formula	space group	functional	remark	energy of mixing from Li2Bi2ZrO4Se2 and Ag2Bi2ZrO4Se2 in the I4/mmm structure [meV/atom]
AgBi4Li3O8Se4Zr2	C222	HSE	doubtful: it includes the strain energy of another functional's geometry	-0.475